First-principles data

formula; space group; case; theory; mean distance to the nearest neighbour [Å]; distance between the film's outermost nuclei [Å]; shortest distance between two atoms [Å]
Ga3Al2N2As3; R3m; (11-20) slab, 7.3 Å film; DFT (PBEsol); 2.143; 7.012; 1.840
Ca2ScBiO6; P2_1/c; (010) slab, 5.8 Å film; hybrid DFT (HSE06); 2.047; 5.215; 1.903